Calculated properties

rev-vdW-DF2 gives Co in place of one Ru atom in the top plane of the Ru(10-11) surface a height of Co above the clean surface's top atoms of -0.09 Å, a displacement of Co from the lattice site of 0.09 Å, a distance from Co to the nearest Ru of 2.47 Å, a Bader charge of Co of 0.08 e, a change in the slab's magnetic moment of 1.0 μB and a largest displacement of a host atom of 0.04 Å.